Simulation summary

MS1 predicts that Nb6BiSb (space group No. 200) has a volume of 18.6 Å³ per atom.